1. ordered In0.4Al0.6As0.4Sb0.6 in R3m, -1.5% (0001) biaxial strain: evGW@r2SCAN calculated lowest direct band-gap energy E_dir 1.292 eV
2. aluminum vanadate in F-43m: r2SCANh calculated lowest direct band-gap energy E_dir 4.864 eV
3. RbAgSiF6 in P312: HISS calculated lowest direct band-gap energy E_dir 6.365 eV
4. GeSiN2O in Cc: MVS calculated lowest direct band-gap energy E_dir 4.965 eV
5. InGaSTe2 in Cc: GW (G0W0@HSE06) calculated lowest direct band-gap energy E_dir 2.542 eV
6. scheelite-type barium molybdate, +0.75% (001) biaxial strain: TPSSh calculated lowest direct band-gap energy E_dir 5.088 eV [experiment: unstrained BaMoO4 (scheelite, I41/a): optical gap = 4.3 eV (powder, solid-state synthesis at 900 C, crystallite size 154 nm, UV-Vis absorption)]
7. Ga2Se2S in Cm, -4.5% (100) biaxial strain: PBE0+SOC calculated lowest direct band-gap energy E_dir 2.610 eV
8. Hf2SnSSe5 in P3m1: HSE06+D3(BJ) calculated lowest direct band-gap energy E_dir 1.710 eV
9. Sr2SI2 in R-3m: LDA calculated lowest direct band-gap energy E_dir 3.303 eV
10. Cd2OTe in I-42d: HSE06 calculated lowest direct band-gap energy E_dir 0.616 eV
11. Li2HgSnSeTe3 in Cm, +1.6% uniaxial strain parallel to [010]: evGW@r2SCAN calculated lowest direct band-gap energy E_dir 1.523 eV
12. indium gallium aluminum phosphide In2Ga3AlP6 in Pmm2: HISS calculated lowest direct band-gap energy E_dir 2.403 eV